Simulation summary

formula & symmetry & system & functional & remark & result & measured \\
\hline
La4CoTe2 & I4/mmm & - & PBEsol & - & C$_{33}$ 117.4 GPa; C$_{44}$ 14.65 GPa; ν$_{VRH}$ 0.315; polycrystalline longitudinal elastic wave velocity v$_l$ 3.615 km/s; polycrystalline transverse sound velocity 1.880 km/s; θ$_D$ from elastic constants 202.9 K & - \\
La$_3$Fe$_2$B$_2$N$_3$(100) surface & I4/mmm & t$_{film}$ = 3.6 Å & LDA & doubtful: it includes the strain energy of another functional's geometry & γ$_{surf}$ 1.66 J m⁻² & - \\
Ti2PS2 & R-3m & sheet, 3 layers & HISS & - & density of states within about 0.2 eV of the Fermi energy 0.360 states/eV per atom & - \\
Mg2TiO4 & Pbam & Bi substituting for Ti, 1 in 4 & r2SCAN+D3(BJ) & - & ΔE$_{sub}$ 8.16 eV & - \\
Rb$_2$PdHg$_2$Cl$_8$ & C2/m & F-on-Cl substitution (F$_\text{Cl}$) (1-fold site), 1 out of 16 & HSE06 & - & ΔE$_{sub}$ -1.06 eV & - \\
ordered HfS$_{1.75}$Te$_{0.25}$ & Pm & Bi-on-Te substitution (Bi$_\text{Te}$), 1 out of 4 & rVV10 & - & ΔE$_{sub}$ 1.52 eV & - \\
Zr$_6$AlAs$_2$(10-10) surface & P-62m & t$_{film}$ = 6.3 Å & HSE06 & - & computed VBM–CBM gap 0.00 eV & - \\
NaFeO2 & Pc & - & HSE12s & - & computed largest energy gap near the Fermi level 5.114 eV; computed highest occupied to lowest unoccupied eigenvalue gap 5.114 eV; highest spin magnetic moment among all atomic sites 4.039 μB & NaFeO2 (β, Pna21): ordered moment = 4.2 μB (for Fe, 290 K) \\